Computed values

* AgMgCl3 (Cmcm): r2SCAN electronic permittivity 3.47, lowest optical vibration 42 cm⁻¹, highest vibration at Γ, with the longitudinal shift 371 cm⁻¹, frequency of Ag in step with its own copies 67 cm⁻¹